{"formula": "NbSSe", "sg": "P-3m1", "xc": "r²SCAN+rVV10", "density [g cm⁻³]": 5.38, "decomposition energy (negative if stable) [meV/atom]": 11, "cohesive energy E_c [eV/atom]": 5.30, "total density of states (TDOS) at E_F [per eV per atom]": 0.39}
{"formula": "Bi4Sm5Te", "sg": "I4/m", "xc": "r²SCAN+rVV10", "density [g cm⁻³]": 8.81, "decomposition energy (negative if stable) [meV/atom]": 0, "total density of states (TDOS) at E_F [per eV per atom]": 0.23}
{"formula": "Ca3CuPd2", "sg": "Pnma", "xc": "r²SCAN", "density [g cm⁻³]": 4.66, "decomposition energy (negative if stable) [meV/atom]": 29, "cohesive energy E_c [eV/atom]": 3.56, "total density of states (TDOS) at E_F [per eV per atom]": 0.49}
{"formula": "CuPd5S8", "sg": "F-43m", "xc": "r²SCAN", "density [g cm⁻³]": 5.66, "decomposition energy (negative if stable) [meV/atom]": 65, "cohesive energy E_c [eV/atom]": 3.76, "total density of states (TDOS) at E_F [per eV per atom]": 0.47}
{"formula": "TiCrAs", "sg": "P-62m", "xc": "r²SCAN", "density [g cm⁻³]": 6.49, "decomposition energy (negative if stable) [meV/atom]": 80, "cohesive energy E_c [eV/atom]": 4.29, "total density of states (TDOS) at E_F [per eV per atom]": 0.67}
{"formula": "AgCdInS3", "sg": "I-42d", "xc": "r²SCAN+rVV10", "density [g cm⁻³]": 4.87, "decomposition energy (negative if stable) [meV/atom]": 8, "cohesive energy E_c [eV/atom]": 3.36}
{"formula": "SnSO4 (stannous sulfate)", "sg": "Pnma", "xc": "r²SCAN+rVV10", "density [g cm⁻³]": 4.30, "decomposition energy (negative if stable) [meV/atom]": 54, "cohesive energy E_c [eV/atom]": 4.51, "measured": "density 4.15 g/cm³ (orthorhombic, 298 K)"}
{"formula": "Ir2Si", "sg": "Pnma", "xc": "GGA-PBEsol", "density [g cm⁻³]": 17.12, "decomposition energy (negative if stable) [meV/atom]": 33, "total density of states (TDOS) at E_F [per eV per atom]": 0.48, "measured": "density 17.066 g/cm³ (X-ray)"}
{"formula": "Bi8Ca8Se32Y7Zr", "sg": "C2/m", "xc": "HSEsol", "density [g cm⁻³]": 5.61}
{"formula": "Zr2SnN", "sg": "P63/mmc", "xc": "r²SCAN", "density [g cm⁻³]": 7.56, "decomposition energy (negative if stable) [meV/atom]": 53, "cohesive energy E_c [eV/atom]": 6.06, "total density of states (TDOS) at E_F [per eV per atom]": 0.42}
{"formula": "LiSe8Zr4", "sg": "R-3m", "xc": "r²SCAN", "density [g cm⁻³]": 5.11, "decomposition energy (negative if stable) [meV/atom]": 0, "cohesive energy E_c [eV/atom]": 5.01, "total density of states (TDOS) at E_F [per eV per atom]": 0.35}
{"formula": "In2Ni9Tb", "sg": "P4/mbm", "xc": "r²SCAN", "density [g cm⁻³]": 9.49, "decomposition energy (negative if stable) [meV/atom]": 6, "total density of states (TDOS) at E_F [per eV per atom]": 0.75}
{"formula": "Ca2Ga2S5", "sg": "P-3m1", "xc": "r²SCAN+rVV10", "density [g cm⁻³]": 3.12, "decomposition energy (negative if stable) [meV/atom]": 96, "cohesive energy E_c [eV/atom]": 4.37}
{"formula": "Hf3N2Si", "sg": "P63/mmc", "xc": "r²SCAN", "density [g cm⁻³]": 12.00, "decomposition energy (negative if stable) [meV/atom]": 149, "cohesive energy E_c [eV/atom]": 7.03, "total density of states (TDOS) at E_F [per eV per atom]": 0.27}
{"formula": "Pu2Al3Si4", "sg": "Cmce", "xc": "r²SCAN", "density [g cm⁻³]": 6.98, "decomposition energy (negative if stable) [meV/atom]": 37, "cohesive energy E_c [eV/atom]": 4.37, "total density of states (TDOS) at E_F [per eV per atom]": 0.50}
{"formula": "In9Sn2Tl", "sg": "P6/mmm", "xc": "r²SCAN+rVV10", "density [g cm⁻³]": 7.70, "decomposition energy (negative if stable) [meV/atom]": 37, "cohesive energy E_c [eV/atom]": 2.73, "total density of states (TDOS) at E_F [per eV per atom]": 0.43}
{"formula": "TeY2Zn", "sg": "Cmcm", "xc": "r²SCAN", "density [g cm⁻³]": 5.78, "decomposition energy (negative if stable) [meV/atom]": 23, "cohesive energy E_c [eV/atom]": 3.97, "total density of states (TDOS) at E_F [per eV per atom]": 0.63}
{"formula": "Fe3Ga2Tc", "sg": "Cmmm", "xc": "r²SCAN", "density [g cm⁻³]": 8.55, "decomposition energy (negative if stable) [meV/atom]": 136, "cohesive energy E_c [eV/atom]": 4.36, "total density of states (TDOS) at E_F [per eV per atom]": 0.37}
{"formula": "Au14InMg", "sg": "Amm2", "xc": "r²SCAN", "density [g cm⁻³]": 16.88, "decomposition energy (negative if stable) [meV/atom]": 37, "cohesive energy E_c [eV/atom]": 3.36, "total density of states (TDOS) at E_F [per eV per atom]": 0.29}
{"formula": "ZrAsTe", "sg": "Immm", "xc": "r²SCAN+rVV10", "density [g cm⁻³]": 6.85, "decomposition energy (negative if stable) [meV/atom]": -13, "cohesive energy E_c [eV/atom]": 4.89, "total density of states (TDOS) at E_F [per eV per atom]": 0.11}
{"formula": "LaLiN", "sg": "P4/nmm", "xc": "r²SCAN", "density [g cm⁻³]": 4.57, "decomposition energy (negative if stable) [meV/atom]": 0, "cohesive energy E_c [eV/atom]": 4.45, "total density of states (TDOS) at E_F [per eV per atom]": 0.30}
{"formula": "P4RuSi4", "sg": "P1", "xc": "r²SCAN+rVV10", "density [g cm⁻³]": 3.72, "decomposition energy (negative if stable) [meV/atom]": -85, "cohesive energy E_c [eV/atom]": 4.88}
{"formula": "cubic lead hafnate", "sg": "Pm-3m", "xc": "r²SCAN+rVV10", "density [g cm⁻³]": 10.30, "decomposition energy (negative if stable) [meV/atom]": 52, "cohesive energy E_c [eV/atom]": 6.44}
{"formula": "hexagonal perovskite Ba3Ir2MgO9", "xc": "r²SCAN", "density [g cm⁻³]": 7.86, "decomposition energy (negative if stable) [meV/atom]": 6, "cohesive energy E_c [eV/atom]": 5.32, "total density of states (TDOS) at E_F [per eV per atom]": 0.18}
{"formula": "rock-salt MgS", "sg": "Fm-3m", "xc": "r²SCAN+rVV10", "density [g cm⁻³]": 2.68, "cohesive energy E_c [eV/atom]": 4.15, "measured": "density 2.68 g/cm³ (cubic, 298 K), cohesive energy 185 kcal/mol (298 K)"}
{"formula": "Ba2CaIrO6", "sg": "Fm-3m", "xc": "r²SCAN", "density [g cm⁻³]": 6.83, "decomposition energy (negative if stable) [meV/atom]": -96, "cohesive energy E_c [eV/atom]": 5.43}
{"formula": "HfO6Ti2", "sg": "C2/m", "xc": "r²SCAN", "density [g cm⁻³]": 5.95, "decomposition energy (negative if stable) [meV/atom]": 62, "cohesive energy E_c [eV/atom]": 7.06}
{"formula": "Fe3SiZr2", "sg": "P63/mmc", "xc": "r²SCAN", "density [g cm⁻³]": 7.17, "decomposition energy (negative if stable) [meV/atom]": -4, "cohesive energy E_c [eV/atom]": 5.46, "total density of states (TDOS) at E_F [per eV per atom]": 0.43}
{"formula": "La4O9Ra3", "sg": "Cc", "xc": "r²SCAN", "density [g cm⁻³]": 7.68, "decomposition energy (negative if stable) [meV/atom]": 64, "cohesive energy E_c [eV/atom]": 6.06}
{"formula": "AlLa3Sn3", "sg": "C2/m", "xc": "r²SCAN+rVV10", "density [g cm⁻³]": 6.49, "decomposition energy (negative if stable) [meV/atom]": 25, "cohesive energy E_c [eV/atom]": 4.65, "total density of states (TDOS) at E_F [per eV per atom]": 0.70}
{"formula": "Mg2CdSe3", "sg": "Cmc21", "xc": "r²SCAN+rVV10", "density [g cm⁻³]": 4.11, "decomposition energy (negative if stable) [meV/atom]": 14, "cohesive energy E_c [eV/atom]": 3.39}
{"formula": "Cr2Si2Th", "sg": "I4/mmm", "case": "treated as non-magnetic", "xc": "r²SCAN", "density [g cm⁻³]": 7.81, "cohesive energy E_c [eV/atom]": 4.70, "total density of states (TDOS) at E_F [per eV per atom]": 1.227, "measured": "Cr2Si2Th (Cr2Si2Th type, I4/mmm): density 7.53 g/cm³ (X-ray density, X-ray diffraction)"}